Computed values

crystal & space group & method & remark & result \\
\hline
Fe2SeS & P4mm & r²SCAN+rVV10 shifted to the HSE06 gap & - & calculated optical absorption onset relative to Eg 0.11 eV; direct absorption onset at α = 10 μm⁻¹ 2.82 eV; absorption coefficient at 589 nm from direct transitions 2.5 per μm; η_max of an ideal 0.5 μm thick solar cell (direct transitions only) 19.4 % \\
Ba3Sr3Sb2N2 & P6_3/mmc, No. 194 & r²SCAN+SOC & The undoped crystal's own electrons and holes change the coefficient by 10 μV/K or more up to 10¹⁸ per cm³ at 900 K, and the second set's often at heavier doping and lower temperature too. Those values hang on the gap, and on giving electrons and holes the same relaxation time. r2SCAN usually makes a gap too narrow. HSE06 gives these bands a gap of 1.25 eV & undoped Seebeck coefficient at 900 K -18 μV/K \\